Simulation summary

Calculations on the BaSb<sub>2</sub>Ti (110) surface (space group I-42d, no. 122) with r²SCAN yield a r2SCAN molecular adsorption energy of H<sub>2</sub> of -0.15 eV.
Calculations on the La<sub>3</sub>Sb<sub>2</sub>Se<sub>3</sub> (110) surface (space group P4/nmm, no. 129) with r²SCAN yield a r2SCAN molecular adsorption energy of H<sub>2</sub> of -0.14 eV.